DFT results

Formula	Symmetry	Theory	Calculated density [g cm⁻³]	Energy relative to the most stable decomposition products [meV/atom]
TiVO4	C2/m	r²SCAN+U+rVV10	3.87	25